{"compound": "AuGe16F31", "space_group": "No. 6", "method": "r2SCAN+rVV10", "E_form [eV per atom]": -2.09}
{"compound": "carbon dioxide-V", "method": "r2SCAN", "E_form [eV per atom]": -0.95}
{"compound": "La3MgAlO7", "space_group": "No. 173", "method": "r2SCAN+U", "E_form [eV per atom]": -3.55}
{"compound": "TiPt3", "space_group": "No. 194", "method": "r2SCAN", "E_form [eV per atom]": -0.91}
{"compound": "CsSc9Te12", "space_group": "No. 162", "method": "r2SCAN+rVV10", "E_form [eV per atom]": -1.42}
{"compound": "Ba2LaO3", "space_group": "No. 71", "method": "r2SCAN", "E_form [eV per atom]": -2.87}
{"compound": "Cs3BiS3", "space_group": "P213", "method": "r2SCAN", "E_form [eV per atom]": -1.14}
{"compound": "Pb4CdSe5", "space_group": "No. 166", "method": "r2SCAN+rVV10", "E_form [eV per atom]": -0.66}